The etch step (*Ge)2(*SiH)Ge• + C2F6(g) → (*Ge)2(*SiH)GeF + CF3(CF2)(g) (the dangling bond taking F from C2F6) on Si0.5Ge0.5(100)-(2×1), with one H on each dimer atom (1.22 nm² cell) was studied in HSE06-D3(BJ)//r2SCAN+rVV10 (remark: not checked against measurements; one random arrangement of the alloy), where its E_ads = E(surface + reactant) − E(surface) − E(reactant) equals -0.20 eV, its E(separated products) − E(separated reactants) equals 0.56 eV, its ΔE (separated reactants → adsorbed products) equals 0.32 eV and its desorption energy of the gas-phase product equals 0.23 eV. Within rev-vdW-DF2//r2SCAN+rVV10, the etch step (*Si)2(*SiH)SiH + HCl(g) → (*Si)2SiHCl + *SiH2 (HCl breaking the Si-Si dimer bond; doped with P; P in place of a subsurface Si, two bonds from the site) on H-terminated Si(100)-(2×1) (one H per dimer atom) (1.18 nm² cell) (remark: not checked against measurements; a state is metallic, and so sensitive to the k-mesh) is found to have an E_ads = E(surface + reactant) − E(surface) − E(reactant) of -0.20 eV. Within r2SCAN+rVV10, the etch step (*O)SiF3 + ClF3(g) → *OClF2 + SiF4(g) (ClF3 breaking the last Si-O back bond; once the site has reacted with 1 HF) on F-terminated α-quartz SiO₂(0001) (9.7 F/nm²) (1.44 nm² cell) (remark: not checked against measurements) is found to have an E_ads = E(surface + reactant) − E(surface) − E(reactant) of -0.30 eV, an E(separated products) − E(separated reactants) of 0.01 eV, an energy of reaction for the most favourable site examined, with reactants and products at infinite separation of -0.26 eV and a ΔE (separated reactants → adsorbed products) of -0.35 eV. Within HSE06-D3(BJ)//r2SCAN+rVV10, the reaction SiHCl3(g) → SiCl3* + H* (dissociative adsorption) at the two atoms of one dimer (bare Si and bare Si) on otherwise H-saturated 3C-SiC(001)-2×1 slab (1.52 nm² cell) (remark: not checked against measurements) is found to have an adsorption energy before reaction, E(adsorbed) − E(separated) of -0.76 eV and a reaction energy from separated reactants to product of -3.28 eV. Within r2SCAN+rVV10, the reaction In(CH3)3(g) → In(CH3)2* + CH3* (dissociative adsorption; In(CH3)2 goes to the As atom and CH3 to the In atom) at a threefold atom at the trench's edge and the dimer atom that it bears (bare In and bare As) on clean InAs(001)-β2(2×4) (2.96 nm² cell) (remark: not checked against measurements) is found to have an adsorption energy before reaction, E(adsorbed) − E(separated) of -0.80 eV and a reaction energy from separated reactants to product of -1.32 eV. The reaction Ge2H6(g) + Cl* → GeH3* + GeH3Cl(g) (exchange with a surface group; the two bonds swap partners) at a surface Ge atom on Ge(001)-(2×1):Cl (2.56 nm² cell) was studied in RPBE//r2SCAN+rVV10 (remark: not checked against measurements), where its adsorption energy before reaction, E(adsorbed) − E(separated) equals 0.15 eV, its energy of reaction between isolated reactants and isolated products equals -0.19 eV, its ΔE_rxn from the separated reactants to the adsorbed products, prior to desorption equals 0.70 eV and its desorption energy of the gaseous product equals -0.89 eV. Within RPBE//r2SCAN+rVV10, the reaction O-H* + Ti(NMe2)4 → O-Ti(NMe2)3* + HNMe2 (first ligand exchange) on hydroxylated bixbyite Y₂O₃(111) surface with a bridging OH density of 3.1 nm⁻² (1.94 nm² cell) (remark: not checked against measurements; other bonds change too) is found to have an adsorption energy before reaction, E(adsorbed) − E(separated) of 0.75 eV. Within RPBE//r2SCAN+rVV10, the reaction N-H* + Ge(NMe2)4 → N-Ge(NMe2)3* + HNMe2 (first ligand exchange) on β-Si₃N₄(0001) surface with 6.0 NH₂/nm² and 6.0 NH/nm² (1.50 nm² cell) (remark: not checked against measurements) is found to have an E(pre-reaction complex) − E(surface) − E(gas-phase reactant) of 0.40 eV, an E(separated products) − E(separated reactants) of 0.91 eV, an energy of reaction ΔE_r at the most favourable site studied (reactants and products both separated) of 0.63 eV, an energy of the adsorbed products relative to the separated reactants, prior to desorption of 1.07 eV and a desorption energy of the gas-phase product of -0.16 eV. Within HSE06-D3(BJ)//r2SCAN+rVV10, the etch step *ZrBr2 + HBr(g) → *ZrBr2-Br + H (on 1 O), where Br is shared with Zr (HBr splitting its H-Br bond; once the site has reacted with 2 HBr) on bare monoclinic ZrO2(001) (1.07 nm² cell) (remark: not checked against measurements; the surface is metastable, as it has a lower form) is found to have an E_ads = E(surface + reactant) − E(surface) − E(reactant) of -0.54 eV. Within rev-vdW-DF2//r2SCAN+rVV10, the ligand transfer F* + B(CH3)3 → CH3* + BF(CH3)2, which hands CH3 to a top Al atom (originally bonded to 5 F) on AlF₃ (amorphous) (1.39 nm² cell) (remark: not checked against measurements; one site of one small amorphous model) is found to have an E_ads of the reactant prior to reaction (more negative = stronger binding) of -0.49 eV, an E_rxn, isolated reactants to isolated products of 0.24 eV, a ΔE_rxn (separated reactants → adsorbed products, before desorption) of -0.09 eV and a product desorption energy of 0.33 eV. Within RPBE//r2SCAN+rVV10, the reaction O-H* + SiH(NMe2)3 → O-SiH(NMe2)2* + HNMe2 (first ligand exchange) on chlorinated α-Al₂O₃(0001) (terminal Cl: 5.1 per nm², bridging OH: 5.1 per nm²) (1.37 nm² cell) (remark: not checked against measurements) is found to have an adsorption energy before reaction, E(adsorbed) − E(separated) of 0.43 eV, an energy of reaction between isolated reactants and isolated products of 2.98 eV, an energy of reaction from isolated reactants to isolated products, at the best site identified of 1.74 eV, a ΔE_rxn from the separated reactants to the adsorbed products, prior to desorption of 3.13 eV and a desorption energy of the gaseous product of -0.15 eV. The reaction PH3(g) → PH2* + H* (dissociative adsorption; PH2 goes to the Ga atom and H to the Bi atom) at two bonded surface atoms (bare Ga and bare Bi) on clean GaAs (110) (1.35 nm² cell) was studied in ωB97M-V//r2SCAN+rVV10 (remark: not checked against measurements), where its adsorption energy before reaction, E(adsorbed) − E(separated) equals -0.77 eV and its reaction energy from separated reactants to product equals 0.14 eV. The reaction O-H* + SiH3(NiPr2) → O-SiH3* + HNiPr2 (first ligand exchange) on hydroxylated hexagonal La2O3(0001), with 10.0 OH per nm² (1.20 nm² cell) was studied in rev-vdW-DF2//r2SCAN+rVV10 (remark: not checked against measurements), where its adsorption energy before reaction, E(adsorbed) − E(separated) equals -0.68 eV, its energy of reaction between isolated reactants and isolated products equals -1.01 eV, its ΔE_rxn from the separated reactants to the adsorbed products, prior to desorption equals -1.33 eV and its desorption energy of the gaseous product equals 0.32 eV. The etch step (*C)2(*CH)CH + HF(g) → (*C)2(*CH)CF + H2(g) (HF replacing H) on C(100)-(2×1):H diamond with one H per dimer C (1.01 nm² cell) was studied in HSE06-D3(BJ)//r2SCAN+rVV10 with a CCSD(T) cluster correction (remark: not checked against measurements), where its E_ads = E(surface + reactant) − E(surface) − E(reactant) equals -0.13 eV, its E(separated products) − E(separated reactants) equals 0.83 eV, its ΔE (separated reactants → adsorbed products) equals 0.77 eV and its desorption energy of the gas-phase product equals 0.06 eV. Within r2SCAN+rVV10, the reaction In(CH3)3(g) → In(CH3)2* + CH3* (dissociative adsorption) at the two atoms of one dimer (bare As and bare As) on clean GaAs(001)-c(4×4)β surface (the dimer is the middle one of its block, 1.28 nm² cell) (remark: not checked against measurements) is found to have an adsorption energy before reaction, E(adsorbed) − E(separated) of -0.61 eV and a reaction energy from separated reactants to product of -1.45 eV. The ligand transfer F* + SiFCl3 → Cl* + SiF2Cl2, which hands Cl to a top Zn atom (originally bonded to 4 F and 1 O) on fluorinated ZnO(101̄0) in the wurtzite structure, 11.9×10¹⁴ F/cm² (1.34 nm² cell) was studied in RPBE//r2SCAN+rVV10 (remark: not checked against measurements; the surface is metastable, as it has a lower form), where its E_ads of the reactant prior to reaction (more negative = stronger binding) equals 0.34 eV, its E_rxn, isolated reactants to isolated products equals -0.88 eV, its ΔE_rxn (separated reactants → adsorbed products, before desorption) equals -0.47 eV and its product desorption energy equals -0.41 eV.